Relaxed structures from a DFT study of these cases:
- an In dangling bond (backed by two As and two O) with added H near the interface of Al2O3 on In-terminated InAs(001)
- an In dangling bond (backed by two As and two O) near the interface of Al2O3 on In-terminated InAs(001)

They can include metastable forms and reference structures, such as a clean host or a free molecule. Learned potentials proposed many of the starting structures, and made any amorphous part.

A periodic cell (Al62As40H2In48O104, charge +2), relaxed in r2SCAN:
256
Lattice="12.2171 0 0 0 12.2171 0 -0.1269 -0.2775 28.9809" pbc="T T T"
In 3.278 5.451 0.017
In 2.669 0.199 0.322
In 6.296 8.736 0.51
In 11.933 9.063 0.534
In 6.16 3.016 0.617
In 8.938 6.127 0.58
In 9.212 11.838 0.642
As 1.356 4.208 1.434
As 4.416 7.332 1.657
As 1.44 10.612 1.802
As 10.709 1.369 1.886
As 4.393 1.506 1.857
As 7.384 10.603 1.998
As 10.607 7.439 2.094
As 7.522 4.596 2.156
In 2.979 8.987 3.229
In 2.833 3.022 3.329
In 0.052 5.823 3.252
In 9.136 2.947 3.393
In 9.016 9.052 3.44
In 5.875 12.165 3.445
In 5.867 6.054 3.515
In -0.013 12.099 3.458
As 1.464 7.47 4.82
As 7.527 1.43 4.893
As 10.68 4.455 4.91
As 4.408 10.526 4.896
As 10.59 10.58 4.929
As 1.45 1.456 4.966
As 4.361 4.464 4.965
As 7.466 7.569 4.982
In 5.98 2.943 6.423
In 9.068 5.995 6.378
In 12.115 8.982 6.38
In 2.945 12.09 6.45
In 9.034 12.103 6.433
In 12.118 2.943 6.495
In 2.917 6.04 6.496
In 5.959 9.089 6.498
As 7.516 4.495 7.932
As 1.398 10.541 7.942
As 4.469 1.411 7.992
As 10.551 1.42 7.975
As 1.392 4.506 8.031
As 4.462 7.539 8.042
As 10.566 7.502 7.975
As 7.497 10.618 8.012
In 12.099 12.094 9.441
In 2.955 2.982 9.503
In 9.028 2.975 9.461
In 5.997 5.969 9.524
In 9.009 9.031 9.482
In 2.928 9.088 9.529
In 5.981 -0.085 9.562
In 12.054 5.988 9.562
As 1.398 1.425 10.987
As 7.468 1.55 11.049
As 10.519 10.629 10.973
As 10.538 4.408 11.107
As 4.461 4.469 11.101
As 7.507 7.505 11.075
As 1.381 7.555 11.05
As 4.451 10.603 11.107
In 9.043 0.014 12.449
In 12.136 9.222 12.472
In 2.943 0.01 12.568
In 12.058 2.814 12.595
In 8.968 5.916 12.604
In 2.924 6.048 12.58
In 5.814 8.861 12.597
In 5.989 3 12.711
As 7.341 10.721 13.842
As 10.865 7.35 13.872
As 1.492 4.309 14.044
As 1.268 10.839 14.051
As 10.548 1.305 14.24
As 4.505 1.377 14.258
As 7.408 4.593 14.312
As 4.397 7.409 14.276
H 9.91 7.934 14.929
In 2.928 9.38 15.349
In 9.162 9.912 15.364
In 8.831 2.778 15.557
In 3.288 3.226 15.629
In 0.153 5.852 15.581
In 5.974 11.987 15.811
In 11.971 12.02 15.962
O 7.332 1.447 16.239
O 4.716 10.139 16.235
In 6.063 5.898 16.328
O 11.033 10.05 16.283
O 6.857 7.973 16.595
O 4.182 4.806 16.667
O 10.772 5.655 16.734
O 1.66 6.612 16.927
Al 5.302 8.703 17.081
O 1.498 -0.035 17.206
O 8.278 10.325 17.244
O 2.462 2.556 17.438
O 1.853 9.456 17.385
O 7.867 5.367 17.515
O 4.461 7.238 17.527
O 9.442 3.066 17.551
Al 9.44 6.256 17.569
O 9.472 8.059 17.628
O 11.645 1.371 17.662
Al 3.231 5.949 17.715
Al 10.786 9.262 17.856
Al 7.285 1.4 17.987
Al 1.138 1.5 18.017
Al 1.337 7.937 18.048
Al 7.771 8.709 17.953
O 6.09 0.095 18.094
Al 2 10.952 18.338
O 6.022 9.523 18.517
O 8.798 0.733 18.62
Al 8.432 4.01 18.655
Al 8.802 11.229 18.651
Al 10.382 2.043 18.755
O 6.964 2.933 18.809
O 11.993 8.38 18.813
O 10.512 10.737 18.8
O 3.559 11.135 18.945
O 2.617 4.799 19.038
Al 5.236 11.09 18.987
Al 2.94 3.07 19.083
O 9.559 5.623 19.274
O 2.373 7.298 19.289
O 5.491 5.117 19.438
O 7.52 7.632 19.405
O 1.684 1.927 19.702
O 11.76 3.367 19.657
O 8.143 10.101 19.847
O 0.889 11.427 19.79
Al 6.249 6.514 19.989
O 4.336 2.583 20.069
O 9.368 3.185 20.067
Al 5.858 3.549 20.064
Al 10.892 4.788 20.236
O 0.013 6.054 20.153
Al 11.333 11.49 20.16
O 10.781 0.948 20.316
Al 6.574 9.11 20.333
Al 1.767 5.611 20.408
O 5.203 7.868 20.394
Al 11.631 7.717 20.509
Al 3.479 7.844 20.535
Al 8.95 6.593 20.75
O 9.89 8.09 20.83
O 5.625 10.67 20.754
Al 0.559 2.702 21
O 2.959 9.369 21.213
Al 1.662 -0.101 21.306
O 7.372 6.08 21.3
Al 9.971 2.169 21.4
Al 8.99 9.701 21.408
O 3.407 -0.008 21.547
O 1.497 4.172 21.531
O 2.98 6.44 21.483
O 10.647 10.501 21.483
O 5.978 1.023 21.636
Al 4.264 1.583 21.611
O 6.713 3.556 21.608
O 10.092 5.499 21.693
O 0.316 8.203 21.885
Al 4.11 10.552 21.915
O 7.402 8.798 21.979
O 1 1.299 22.073
O 11.325 2.812 22.32
O 8.324 11.187 22.267
Al 6.619 11.695 22.285
O 0.867 10.909 22.353
O 8.762 1.678 22.521
Al 1.65 9.303 22.466
Al 7.029 2.135 22.632
Al 7.021 5.135 22.754
O 3.859 2.629 22.905
Al 3.941 6.371 22.949
O 5.206 5.135 22.96
O 4.797 7.871 23.102
Al 11.469 10.78 23.056
O 5.379 10.85 23.16
Al 1.352 4.562 23.298
O 0.002 5.64 23.407
Al 6.498 8.127 23.416
Al 8.972 0.133 23.527
O 10.865 0.219 23.463
Al -0.001 1.597 23.533
O 8.491 4.424 23.484
Al 10.31 5.222 23.51
O 3.02 10.362 23.564
O 7.13 0.499 23.81
Al 0.001 7.476 23.76
O 1.782 8.2 23.805
Al 4.758 3.698 23.904
O 2.739 5.505 24.014
O 7.159 6.588 24.012
O 11.551 9.383 24.109
O 6.356 2.85 24.165
O 0.949 3.108 24.212
O 10.364 6.888 24.22
Al 4.267 11.277 24.428
O 4.504 0.658 25.021
Al 2.679 9.146 25.037
O 6.544 9.052 24.986
O 8.941 11.255 24.971
Al 8.361 3.622 25.073
O 0.716 0.84 25.156
O 10.131 4.114 25.176
Al 6.485 1.253 25.346
O 4.503 4.532 25.516
O 0.31 7.514 25.64
Al 7.465 10.435 25.576
Al 3.332 5.898 25.692
O 3.575 7.697 25.721
O 8.192 1.987 25.834
Al 1.3 2.433 25.813
Al 7.304 6.384 25.808
O 4.197 10.127 25.77
Al 11.99 9.29 25.866
Al 10.437 6.957 25.977
O 1.446 10.12 25.976
O 7.271 4.596 26.133
Al 5.185 8.397 26.214
O 6.432 11.718 26.239
O 11.401 10.947 26.359
Al 0.716 11.767 26.386
O 8.746 7.082 26.5
Al 4.088 1.385 26.587
O 2.786 2.427 26.611
O 5.857 6.853 26.628
Al 9.713 11.099 26.612
O 5.634 2.24 26.671
Al 10.923 4.022 26.744
Al 5.661 4.038 26.754
O 10.68 8.505 26.849
O 0.194 3.121 26.961
O 2.244 5.647 27.05
O 11.357 5.718 26.982
O 8.372 9.945 26.979
Al 0.713 6.6 27.137
Al 5.075 10.966 27.118
Al 8.724 1.785 27.561
O 4.004 -0.022 27.711
O 9.484 0.2 27.697
O 5.461 9.388 27.741
O 10.061 2.906 27.818
Al 9.089 8.553 27.769
O 0.97 0.382 27.95
H 9.102 5.009 28.116
O 5.002 4.253 28.378
O 0.887 7.632 28.477
O 7.538 1.651 28.798
In 11.923 2.07 28.771
O 10.031 9.778 28.916
O 8.022 7.738 28.956
